Calculated properties

| Formula | Method | Remark | Result |
|---|---|---|---|
| isolated Mo adatom on Mo(110) with in-surface Cu at a concentration of 1/4 ML | r²SCAN+rVV10 | not checked against measurements; the added element's arrangement is assumed | hopping diffusion barrier in the easiest direction 0.897 eV; barrier for exchange with a surface atom 1.130 eV |
| one Ag atom adsorbed on the (0001) face of Ru whose fcc hollows are saturated with H | r²SCAN+rVV10 | this method missed its lab check on barriers | hopping diffusion barrier in the easiest direction 0.234 eV |
| single Co adatom on Cu(100) with Sn in a quarter of its top layer | RPBE | not checked against measurements; the adatom is metastable, as it's lower once it enters or rearranges the surface; the added element's arrangement is assumed | hopping diffusion barrier in the easiest direction 0.524 eV; barrier for exchange with a surface atom 0.303 eV |
| isolated N adatom on the bare TiN(100) surface | rev-vdW-DF2 | the same calculation in r2SCAN+rVV10 missed its lab check on barriers | hopping diffusion barrier in the easiest direction 0.665 eV |
| single Mo adatom on Ta(110) with Ru in a quarter of its top layer | RPBE | not checked against measurements; the added element's arrangement is assumed | hopping diffusion barrier in the easiest direction 1.257 eV; barrier for exchange with a surface atom 1.083 eV |
| Ir adatom on a pseudomorphic monolayer of Cu on Ir(111) | r²SCAN+rVV10 | not checked against measurements; the added element's arrangement is assumed | hopping diffusion barrier in the easiest direction 0.146 eV; barrier for exchange with a surface atom 0.216 eV |
| a single Cu adatom on Au(111) under 3% of biaxial compression | RPBE | not checked against measurements | hopping diffusion barrier in the easiest direction 0.039 eV |
| a single Rh adatom on Rh(111) with a quarter monolayer of Cl | RPBE | not checked against measurements; a lower route may have been missed; the added element's arrangement is assumed | hopping diffusion barrier in the easiest direction 0.483 eV |
| isolated Au adatom on clean β-Si3N4(0001) | rev-vdW-DF2 | the same calculation in r2SCAN+rVV10 missed its lab check on barriers; the surface is metastable, as it has a lower form | hopping diffusion barrier in the easiest direction 1.451 eV |
| single Mo adatom on Co(0001) with In in a quarter of its top layer | RPBE | not checked against measurements; the adatom is metastable, as it's lower once it enters or rearranges the surface; the added element's arrangement is assumed | hopping diffusion barrier in the easiest direction 0.924 eV; barrier for exchange with a surface atom 1.204 eV |
| individual Mo atom on the (100) surface of Pt | r²SCAN+rVV10 | this method missed its lab check on barriers; the adatom is metastable, as it's lower once it enters or rearranges the surface | hopping diffusion barrier in the easiest direction 1.795 eV; barrier for exchange with a surface atom 0.210 eV |
| a single Cu adatom on two layers of pseudomorphic Mo on W(110) | r²SCAN+rVV10 | not checked against measurements; the added element's arrangement is assumed | hopping diffusion barrier in the easiest direction 0.253 eV |